Computed values

ωB97X-V run on adduct Ni(acac)2·(CH3)3CNH2 preceding the gas-phase protolysis to Ni((CH3)3CNH)(acac) + Hacac, triplet; Hacac: acetylacetone (enol), acac: acetylacetonate finished: overall charge on the first reactant's atoms by Hirshfeld (stockholder) partitioning = -0.21 e, net spin population (α − β) on the first reactant moiety = 1.94